Simulation summary

HSE06 gives Hf-on-In substitutional defect near the amorphous HfO2/amorphous In2O3 heterointerface (1.2 Å deep in the a-In2O3 layer measured from interface 1, bonded to 5 O) (remark: one site in one model; shallow levels aren't counted) a stable charge across the gap of amorphous In2O3 of 1 e.